First-principles data

compound & space group & case & theory & remark & result \\
\hline
hydroxylated monoclinic HfO2(-111) surface (2.3 terminal OH/nm², 2.3 bridging OH/nm²) & - & surface O atom (bonded to Hf, and to Ta of the adsorbate; 0.2 Å above the adsorbate-free surface's top heavy atom) beside the adsorbed product of the step O-H* + TaCl5 → O-TaCl4* + HCl, coverage 0.76 per nm² & r²SCAN ΔSCF on r²SCAN+rVV10 geometries & its lab check passed, but had no case like this; the product may have lower forms & oxygen 1s ionisation energy referred to the adsorbate-free surface's vacuum level after calibration against a single measured line 535.59 eV; binding energy offset of the oxygen 1s photoemission peak from the substrate's own peak 0.38 eV; O 1s core-level shift excluding final-state screening, relative to the same line of the substrate 0.47 eV; final-state relaxation term in BE(O 1s) − BE(substrate O 1s) -0.09 eV \\
a-InGaZnO4 (low density, 5.24 g/cc) & - & O atom (bonded to 2 Ga and 1 Zn; 3.93 Å from the defect) at interstitial H (charge -1; as H on metal; nearest metals In at 1.8 Å, In at 2.8 Å, Ga at 3.0 Å, Zn at 3.2 Å and In at 3.3 Å) & r2SCAN meta-GGA & such values missed their lab check; a learned potential made the glass; usually not the lowest form at this charge; includes a lasting rearrangement of the glass & ¹⁷O QCC (C_Q) 5.27 MHz; electric field gradient asymmetry parameter 0.64 \\
Cu & Fm-3m & interstitial N, under 1 bar of N2, if no compound forms & r²SCAN+rVV10 on rescaled r²SCAN geometries & the same calculation in r2SCAN missed its lab check on heats of solution & common logarithm of the equilibrium N-to-host atom ratio in solid solution at 100 °C -30.2; common logarithm of the equilibrium N-to-host atom ratio in solid solution at 400 °C -18.7; common logarithm of the equilibrium N-to-host atom ratio in solid solution at 800 °C -13.3 \\
shorted parallel-plate capacitor made of (0001)-oriented WZ Al0.75Sc0.25N and (111)-oriented, silicon-terminated NiSi2 electrodes & - & 8 cation planes thick, ordered alloy with zigzag chains of the rarer cation, fluorite-type NiSi2 strained to fit the film, abrupt single-domain model, planes counted from the interface that the polarization points away from & r²SCAN+rVV10 & not checked against measurements & out-of-plane polar cation–anion displacement in cation layer 1 0.52 Å; out-of-plane polar cation–anion displacement in cation layer 2 0.54 Å; out-of-plane polar cation–anion displacement in cation layer 3 0.54 Å; out-of-plane polar cation–anion displacement in cation layer 4 0.55 Å; out-of-plane polar cation–anion displacement in cation layer 5 0.54 Å; out-of-plane polar cation–anion displacement in cation layer 6 0.54 Å \\
amorphous form of Ga2O3 & - & Ga atom (bonded to 4 O at 1.85 to 1.89 Å) (the higher in coupling of 2 such), defect-free, quenched sample 1 & LAK on r²SCAN geometries & such values missed their lab check; a learned potential made the glass; the sign means little, as η is near 1 & ⁷¹Ga quadrupolar coupling constant C_Q 10.8 MHz \\
parallel bilayer of WSi2N4 sliding from AbBcBbA BcCaCcB to AbBcBbA CaAbAaC stacking & - & sites lettered from the bottom, anions in capitals & DFT-LDA & not checked against measurements & in-plane lattice parameter a constrained to the monolayer value 2.885 Å; change in the electrostatic potential step (top vacuum minus bottom vacuum) -277.3 mV; 2D ferroelectric polarization (half the magnitude of the out-of-plane dipole change per area on switching) 1.228 pC/m; interlayer slip barrier 9.97 meV per unit cell; sliding energy barrier per unit area 1.383 meV Å⁻²; interlayer shear strength 421 MPa \\
the reaction MoOI* → MoI* + O* on Si-terminated Mo3Si(110) & - & - & r²SCAN+rVV10//rev-vdW-DF2 & this method puts whole depositions too far uphill & energy change of the surface reaction, each species adsorbed on its own 0.53 eV \\
gaseous Rh(MeCp) & - & name: (methylcyclopentadienyl)rhodium & B2GP-PLYP-D3(BJ)//ωB97X-D3(BJ) & not checked against measurements & ionization energy (adiabatic) 6.16 eV; vertical EA 0.59 eV; adiabatic electron affinity 0.62 eV; vertical photodetachment energy of the anion 0.67 eV \\
methylated amorphous SiO2 (a model of SiOCH), with 2.8 Si-CH3 and 1.4 OH per nm² & - & reaction OH* + HexSH → C6H13S* + H2O (HexSH = hexanethiol), 1.45 nm² cell, gas at 10 Pa & transition-state theory on HSE06-D3(BJ)//r²SCAN+rVV10 & r2SCAN+rVV10 missed its lab check on sticking probabilities; one patch of a glass that a learned potential made; the slab may have a lower form & lg(r_net / s⁻¹) per site, competing pathways excluded, T = 150 °C -11.3; lg(r_net / s⁻¹) per site, competing pathways excluded, T = 250 °C -9.5; lg(r_net / s⁻¹) per site, competing pathways excluded, T = 350 °C -8.2; lg(r_net / s⁻¹) per site, competing pathways excluded, T = 450 °C -7.3 \\
cubic Nb & Im-3m & suspended 1.09 nm diameter [110]-oriented nanowire, 24 atoms per repeat, 300 K, current along the wire & r2SCAN meta-GGA & not checked against measurements; magnetic here, unlike the bulk, perhaps spuriously; functionals differ widely on its moments; the k-mesh may miscount a channel & ballistic conductance Gb with EF shifted by -0.2 eV 9.38 G₀; ballistic conductance Gb with EF shifted by -0.1 eV 9.22 G₀; ballistic conductance Gb with EF shifted by +0.1 eV 6.47 G₀; ballistic conductance Gb with EF shifted by +0.2 eV 7.70 G₀ \\
gaseous PtCl⁻ & - & singlet, anion of: platinum monochloride & ωB97X-D3(BJ) & - & Hirshfeld charge of the platinum atom -0.54 e; Hirshfeld charge of the chlorine atom -0.46 e \\
the gas-phase dissociation Ru(dmbd)(CO) → Ru(CO) + dmbd & - & dmbd: 2,3-dimethylbutadiene & ωB97M-V//ωB97X-D3(BJ) & not checked against measurements & bond dissociation energy at 0 K 2.52 eV \\